First-principles data

Compound & Space group & Case & Theory & Remark & Result \\
\hline
GaN (gallium mononitride) & - & defect pair of nitrogen-site arsenic and a fluorine interstitial defect, charge 0, spin 1/2, about Cs symmetry & HSE06 hybrid DFT & this charge is never the stable one & net spin on all the As atoms 0.38 electrons; net spin on all the F atoms 0.12 electrons; net spin on all the Ga atoms 0.20 electrons; net spin on all the N atoms 0.29 electrons \\
zinc-blende GaAs & F-43m & S on As's site next to a vacancy of Ga, charge 0, spin 1, about Cs symmetry & r²SCAN on HSE06 geometries & the ground state is unsure & net spin on all the As atoms 1.70 electrons; net spin on all the Ga atoms 0.29 electrons; net spin on all the S atoms 0.01 electrons \\